First-principles data

Compound & System & Theory & Remark & Result \\
\hline
gaseous Si(NiPr2) & name: (diisopropylamido)silicon & CCSD(T)//ωB97X-D3(BJ) & not checked against measurements; a ground state's spin is unsure; more diffuse functions might bind the anion more & adiabatic electron affinity 0.13 eV; vertical photodetachment energy of the anion 0.21 eV \\
gaseous P(OtBu)2 & name: bis(tert-butoxo)phosphorus & ωB97M-V//ωB97X-D3(BJ) & not checked against measurements & adiabatic electron affinity 0.64 eV \\
gaseous B(NH3) & name: ammineboron & PBE0-D3(BJ)//ωB97X-D3(BJ) & not checked against measurements; the neutral has a lower form; this method's vertical and adiabatic electronic energies are in an impossible order, so at least one is poor & adiabatic electron affinity (anion is a weakly bound complex of fragments) 3.45 eV \\
gaseous SnH2(NMe2)2 & name: bis(dimethylamido)dihydridotin & CCSD(T)//ωB97X-D3(BJ) & not checked against measurements; the ion is at best metastable & adiabatic electron affinity -0.02 eV; vertical photodetachment energy of the anion 1.23 eV \\
gaseous Fe(CO)5 & name: pentacarbonyliron & r2SCAN-D4//ωB97X-D3(BJ) & not checked against measurements; the double hybrid and the other functionals disagree; another form is lower in this method & adiabatic electron affinity (anion is a weakly bound complex of fragments) 0.83 eV \\
gaseous FeCpEt(CO)2 & name: dicarbonyl(cyclopentadienyl)(ethyl)iron & PBE0-D3(BJ)//ωB97X-D3(BJ) & not checked against measurements; the double hybrid and the other functionals disagree & adiabatic electron affinity 0.34 eV \\
gaseous WCl4(NiPr2) & name: tetrachloro(diisopropylamido)tungsten & ωB97M-V//ωB97X-D3(BJ) & not checked against measurements & adiabatic electron affinity 2.85 eV \\
gaseous AsMe2(OiPr) & name: isopropoxydimethylarsine & B2GP-PLYP-D3(BJ)//ωB97X-D3(BJ) & not checked against measurements; the ion is at best metastable & adiabatic electron affinity -0.66 eV; vertical photodetachment energy of the anion 0.88 eV \\
gaseous BCl2(hmds) & name: (bis(trimethylsilyl)amino)dichloroborane & r2SCAN-D4//ωB97X-D3(BJ) & not checked against measurements; the ion is at best metastable; a dipole-bound anion wouldn't show in this basis & adiabatic electron affinity 0.24 eV \\
gaseous TaOI & name: iodooxotantalum & B2GP-PLYP-D3(BJ)//ωB97X-D3(BJ) & not checked against measurements; a ground state's spin is unsure; lacks much of the ion's spin-orbit lowering & adiabatic electron affinity 1.88 eV \\
gaseous IrCp(vtms)(CO) & name: carbonyl(cyclopentadienyl)(vinyltrimethylsilane)iridium & PBE0-D3(BJ)//ωB97X-D3(BJ) & not checked against measurements; the ion is at best metastable; a dipole-bound anion wouldn't show in this basis & adiabatic electron affinity 0.05 eV \\
gaseous La(iPr-fmd) & name: (N,N'-diisopropylformamidinato)lanthanum & r2SCAN-D4//ωB97X-D3(BJ) & not checked against measurements; a ground state's spin is unsure; this method's vertical and adiabatic electronic energies are in an impossible order, so at least one is poor & adiabatic electron affinity 0.71 eV \\
gaseous CrO2(OtBu) & name: (tert-butoxo)dioxochromium & ωB97M-V//ωB97X-D3(BJ) & not checked against measurements & adiabatic electron affinity 2.71 eV \\
gaseous TiH4 & name: titanium tetrahydride & B2GP-PLYP-D3(BJ)//ωB97X-D3(BJ) & this method's mean absolute error is over its lab check's limit & adiabatic electron affinity 1.63 eV \\
gaseous Ir(NCMe) & name: (acetonitrile)iridium & ωB97M-V//ωB97X-D3(BJ) & not checked against measurements; a ground state's spin is unsure & adiabatic electron affinity including structural rearrangement of the anion 0.99 eV \\
gaseous Mo(MeCp)(CO)2 & name: dicarbonyl(methylcyclopentadienyl)molybdenum & ωB97M-V//ωB97X-D3(BJ) & - & adiabatic electron affinity 1.43 eV \\
gaseous Mn(SiH3)(CO)3 & name: tricarbonyl(silyl)manganese & ωB97M-V//ωB97X-D3(BJ) & not checked against measurements; a ground state's spin is unsure; spin-contaminated & adiabatic electron affinity 1.84 eV \\
gaseous S(NHMe)(NEtMe) & name: (ethylmethylamido)(methylamido)sulfur & CCSD(T)//ωB97X-D3(BJ) & not checked against measurements; the ion is at best metastable & adiabatic electron affinity (anion is a weakly bound complex of fragments) -0.46 eV; negative-ion vertical detachment energy (ion made up of loosely held fragments) 2.11 eV \\
gaseous SiH(NiPr2) & name: (diisopropylamido)hydridosilicon & CCSD(T)//ωB97X-D3(BJ) & not checked against measurements; more diffuse functions might bind the anion more & adiabatic electron affinity 0.07 eV; vertical photodetachment energy of the anion 0.11 eV \\
gaseous HfO2 & name: hafnium dioxide & B2GP-PLYP-D3(BJ)//ωB97X-D3(BJ) & this method's mean absolute error is over its lab check's limit & adiabatic electron affinity 2.05 eV \\
gaseous TaO2 & name: tantalum dioxide & B2GP-PLYP-D3(BJ)//ωB97X-D3(BJ) & this method's mean absolute error is over its lab check's limit; lacks much of the ion's spin-orbit lowering & adiabatic electron affinity 2.15 eV \\
gaseous PdCl(tmeda) & name: chloro(tetramethylethylenediamine)palladium & ωB97M-V//ωB97X-D3(BJ) & not checked against measurements & adiabatic electron affinity including structural rearrangement of the anion 0.89 eV \\
gaseous Mn(hfac) & name: (hexafluoroacetylacetonato)manganese & ωB97M-V//ωB97X-D3(BJ) & not checked against measurements; spin-contaminated & adiabatic electron affinity 1.91 eV \\
gaseous ScCp(SH) & name: (cyclopentadienyl)(sulfanyl)scandium & ωB97M-V//ωB97X-D3(BJ) & not checked against measurements; a ground state's spin is unsure & adiabatic electron affinity 0.64 eV \\